Q: What does r2SCAN+U give for the (0001) surface of MnO (P63/mmc) (on: cation)?
A: The adsorption energy ΔE_ads of O bound to a surface metal or metalloid ion is 1.90 eV.